Computed values

crystal & space group & functional & result \\
\hline
BiSnIn & I4$_{1}$md, tetragonal & r2SCAN+rVV10 & volume 37.2 Å³/atom \\
Tm$_{3}$S$_{4}$ & Cmmm, orthorhombic & r2SCAN+rVV10, from the optical spectrum & Drude plasma frequency 3.97 eV \\